rev-vdW-DF2 with HSE06 band edges predicts that Gd on Al's site in zinc-blende AlP (space group F-43m) (with the pure elements as reservoirs) (remark: the guest's 4f shell is frozen; not checked against measurements) has a formation energy with the Fermi level at midgap of 0.51 eV and a most stable charge state with the Fermi level at midgap of 0.00 e.
DD-PBE0 on HSE06 geometries gives a Zr–Si defect pair (Zr_Hf–Si_Hf) in o-hafnium dioxide (space group #29) (charge +1, spin 1/2, about C1 symmetry, nucleus: Si with 6 O at 1.78 to 1.87 Å, part of the defect, 1.78 Å from the atom with the most spin) (remark: the electron may be partly the host's own) a net spin within the atom's Voronoi cell of -0.013 electrons.
HSE06 ΔSCF on r2SCAN+rVV10 geometries predicts that a C atom (in C2H6N; bonded to 3 H and N; C-N 1.45 Å; one of 2 alike) of reacted Sn(NMe2)4 (split into C4H12N2Sn (on Al and N), C2H6N (on Al and N) and C2H6N (on Al)) on bare AlN(10-10) (coverage 0.59 per nm²) (remark: its lab check passed, but had no case like this; other products may be lower) has a C 1s BE (vs. E_vac of the adsorbate-free surface, one-point calibration to experiment) of 290.59 eV.
HSE06-D3(BJ)//r2SCAN+rVV10 predicts that the reaction C2H5* → H* + C2H4(g) (β-hydride elimination; the group's β H atom goes to a surface Sb atom that is three or more bonds from its site) at two bonded surface atoms (Ga-C2H5 and bare Sb) on otherwise clean GaSb(110) (1.58 nm² cell) (remark: not checked against measurements; its electronic state is in doubt) has a reaction barrier of 1.75 eV.
HSE06-D3(BJ)//r2SCAN+rVV10 with a ωB97M-V cluster correction predicts that the reaction O-H* + SiMe(OMe)3 + MeNH2 → O-SiMe(OMe)2* + MeOH + MeNH2 (first ligand exchange) on α-cristobalite SiO2(101) with a single-silanol surface concentration of 4.9 × 10¹⁴ cm⁻² (lateral cell size 1.63 nm²) (remark: r2SCAN+rVV10 missed its lab check on barriers) has an activation energy Ea measured from the adsorbed state of 0.76 eV, a ΔETS (vs. separated reactants) of -1.15 eV, an E(TS) − E(adsorbed products) of 0.60 eV and an overall energy barrier including desorption (largest rise from any state to a subsequent one) of 1.25 eV.
DFT (r2SCAN) gives a Si–Cd defect pair (Si_Ga–Cd_Ga) in wurtzite gallium(III) nitride (defect charge of 0) (remark: such values missed their lab check, which had only other elements) a Ga 2p binding-energy shift from the defect-free crystal in the initial-state approximation (average of 2 atoms 2.7 Å from the defect center) of 0.08 eV, a Ga 2p binding-energy shift from the defect-free crystal in the initial-state approximation (average of 4 atoms 4.2 Å from the defect center) of 0.25 eV and a Ga 2p EB(defective) − EB(pristine) in the initial-state picture for an atom 4.8 Å from the defect centre of 0.19 eV.
transition-state theory on PBEsol with r2SCAN+rVV10's prefactor predicts that a single Ga adatom on graphene (remark: the same calculation in r2SCAN+rVV10 missed its lab check on barriers; only a scale, as the barrier is under 3 kT) has an adatom hop rate per path along the easy diffusion direction at 400 °C of 1.5e+11 s⁻¹.
r2SCAN+rVV10 predicts that molybdenum (211) surface, bare before adsorption, with 1.0 × 10¹⁴ Br atoms/cm² adsorbed (A = 0.97 nm² per surface cell) (remark: r2SCAN+rVV10's magnetism here may be an artefact; this method missed its lab check on level shifts) has a work function of 4.36 eV and a work function change relative to the unmodified surface of 0.16 eV.
hybrid DFT (HSE06) gives a Li–Al defect pair (Li_Zn–Al_Zn) in indium gallium zinc oxide (InGaZnO4) (space group #10) (Ga and Zn ordered in rows, charge +1, spin 1/2, about C1 symmetry, nucleus: Zn with 4 O at 1.96 to 2.04 Å, 2.04 Å from the atom with the most spin) (remark: the isotropic part lacks core polarization) a smallest-magnitude principal value of the ⁶⁷Zn hyperfine tensor of -12.6 MHz, a middle ⁶⁷Zn A-tensor principal value (ordered by magnitude) of -12.9 MHz and a zinc-67 hyperfine interaction along the principal axis of strongest coupling of -14.8 MHz.
optB88-vdW//rev-vdW-DF2 gives SiH4 adsorbed on Co/Si-terminated CoSi(100) precovered with 1.9 (EtCp) per nm² (1.56 nm² cell) (remark: the same calculation in rev-vdW-DF2 missed its lab check on clean surfaces; it may split as it lands) a ΔE_ads (negative for stable adsorption) of -1.20 eV.
DFT (r2SCAN) predicts that interstitial C near the SiO2 interfaces with the +c and −c polar faces of 4H-SiC (interface model 3) (0.6 Å into the amorphous SiO2 from interface 2, the C face, (000-1), of 4H-SiC against SiO2, bonded to 1 C + 1 O at charge +2, bonded to 1 C + 1 H + 2 Si at charge -2) (remark: one site in one model; includes a wider rearrangement of the stack; the defect moves or rebonds away from this site; the same calculation in HSE06 missed its lab check) has an effective correlation energy U_eff at charge state -1 of 0.59 eV.
hybrid DFT (HSE06) predicts that a F–Al defect pair (F_O–Al_Hf) in hafnium zirconate (HfZrO4) (space group #7) (polar orthorhombic phase, Hf and Zr in alternate (001) planes, charge +1, spin 1/2, on the O site with 2 Hf and 1 Zr at a mean 2.11 Å, about C1 symmetry, nucleus: O with 1 Al at 1.88 Å and 2 Zr at 2.05 to 2.22 Å, 2.65 Å from the atom with the most spin) (remark: a lower, rearranged state exists) has an a_iso(¹⁷O) of -7.56 MHz, an anisotropic ¹⁷O hyperfine coupling constant b (A∥ = a + 2b) of -6.35 MHz, a net spin within the atom's Voronoi cell of 0.035 electrons, a site-projected net spin of s character (PAW sphere) of 0.001 electrons and a p contribution to the site's PAW-sphere spin magnetisation of 0.031 electrons.
collision-limit rate theory on ωB97M-V//ωB97X-D3(BJ) gives the gas-phase ligand exchange Hf(C2H5)2F2 + Zn(C2H5)2 → Hf(C2H5)3F + Zn(C2H5)F (remark: not checked against measurements; no saddle was found, and the real rate may be far lower; one step's saddle wasn't found in DFT) an upper bound on log10(k∞/cm³ molecule⁻¹ s⁻¹) at 100 °C of -27.4, an upper bound on log10(k∞/cm³ molecule⁻¹ s⁻¹) at 200 °C of -23.7, an upper bound on log10(k∞/cm³ molecule⁻¹ s⁻¹) at 300 °C of -21.2 and an upper bound on log10(k∞/cm³ molecule⁻¹ s⁻¹) at 400 °C of -19.5.
r2SCAN-D4/SMD//B3LYP-D4 predicts that the aqueous cleavage of the Si-Sb bond of SiF3-SbH2 (a cluster model of antimony-doped silicon) by F⁻ (with 3 extra explicit water molecules and 1 M etchant, via an associative route) (remark: this method missed its lab check; no saddle was found, so a constrained structure stands in for it) has a Gibbs free energy change at 25 °C from the separated reactants to transition state 1 (Si-F bond-forming step) of 32.1 kJ mol⁻¹.
ωB97M-V/C-PCM//B3LYP-D4 gives the aqueous cleavage of the Si-O bond of Si(CH3)(OH)2-OSiH3 (a cluster model of a low-k organosilicate) by water (helped by F⁻) (with 3 extra explicit water molecules and 1 M etchant, via an associative route) (remark: this method missed its lab check) a Gibbs free energy of the intermediate (adduct) relative to the separated reactants at 25 °C of 72.7 kJ mol⁻¹ and a free-energy change from the separated reactants to the second transition state (Si–O bond scission accompanied by hydrogen transfer) at 25 °C of 83.5 kJ mol⁻¹.
r2SCAN on HSE06 geometries gives a Sn–Se defect pair (Sn_Si–Se_Si) in diamond cubic elemental silicon (space group #227) (charge +1, spin 1/2, about C3v symmetry, nucleus: Si with 4 Si at 2.35 to 2.36 Å, 3.7 Å from the atom with the most spin, mean of 6 alike) (remark: probably depends on the cell's size; the isotropic part lacks core polarization) a ²⁹Si isotropic hyperfine coupling constant of -13.6 MHz and a b(²⁹Si) (A∥ = a + 2b) of -0.80 MHz.
r2SCAN+rVV10 gives a C atom (bonded to 3 C and O) of intact adsorbed tBuOH on clean CoSi2(111) surface with Si–Co–Si trilayer termination (coverage = 0.91/nm2) a d_min(C–C) of 1.51 Å, a longest C–C bond of 1.52 Å, a carbon–oxygen bond length of 1.52 Å and a vertical distance above the highest heavy atom of the adsorbate-free surface of 3.1 Å.
DFT (r2SCAN) gives a C–Mg defect pair (C_i–Mg_Si) in 4H-carborundum (space group #186) (4H polytype, charge state -1, point group Cs) a length of the defect's C-C bond of 1.278 Å and a total magnetic moment (spin contribution) of 1 Bohr magnetons.
rev-vdW-DF2 gives the transition state for diffusion of Si into the Rh(110) surface (1.6 Si atoms/nm², between its most stable site on the surface and that 2.15 to 4.3 Å deep) (remark: a whole plane shifted sideways, so it may depend on the slab's size; the saddle leads to a state with a displaced host atom) a largest atomic displacement in the host lattice of 1.12 Å and a host strain energy E_strain of 4.50 eV.
PBEsol (partly with r2SCAN force constants) + T-matrix and Boltzmann transport predicts that a Zn substitutional on In in bixbyite indium sesquioxide (space group #206) (C2-symmetric In site, neutral, 1 unpaired electron) (remark: the same calculation in r2SCAN missed its lab check; leaves out scattering by the defect's spin or reorientation; the change in the bonds probably reaches beyond the atoms calculated; sensitive to a small gap between the defect's levels) has a defect concentration for a 10% reduction in lattice thermal conductivity at 300 K of 1.4e+20 cm^-3.
PBEsol on rescaled r2SCAN geometries gives O trapped at a vacancy of Ru in RuTi (space group Pm-3m) (O next to 1 Ru and 4 Ti) (remark: not checked against measurements) a ZPE-uncorrected E_bind(O_i–vacancy) with attraction taken as positive of 2.54 eV and a trapping energy of interstitial oxygen at the vacancy (positive if trapping is favourable, including r2SCAN zero-point energy) of 2.54 eV.
rev-vdW-DF2 gives the reaction Ni(iPr-dad)2* → Ni(iPr-dad)* + iPr-dad* on Al/Ni-terminated NiAl(110) precovered with 1.8 CH3CH(CH2)CH3 per nm² (1.64 nm² cell, iPr-dad: 1,4-diisopropyl-1,4-diazabutadiene) (remark: this method missed its lab check on clean surfaces' barriers; DFT didn't follow the whole path) a barrier height from the adsorbed reactant to the transition state of 0.93 eV.
DFT (r2SCAN) predicts that W transport along the (11-23)/[1-100] symmetric tilt grain boundary in hexagonal close-packed Ru (remark: this method missed its lab check; may depend on the cell's width) has a tungsten interstitial or interstitialcy migration barrier in the [11-2-2] direction of 1.60 eV.
HSE06-D3(BJ)//r2SCAN+rVV10 with a ωB97M-V cluster correction gives the reaction N-Ta(NMe2)4* + NH3 + NH3 → N-Ta(NH2)(NMe2)3* + HNMe2 + NH3 (co-reactant's ligand exchange; following N-H* + Ta(NMe2)5 → N-Ta(NMe2)4* + HNMe2; the grafted Ta is bonded to one NH of the surface) on β-Si3N4(0001) terminated with 6.0 NH2 and 6.0 NH groups per nm² (lateral cell size 1.50 nm²) (remark: not checked against measurements) a coadsorption energy of both molecules in the pre-reaction state, negative when bound of -0.43 eV, a reaction energy after byproduct desorption, relative to the separated reactants of -0.10 eV, an energy of the adsorbed products relative to the separated reactants, prior to desorption of -0.76 eV and an E_des (both gaseous products) of 0.66 eV.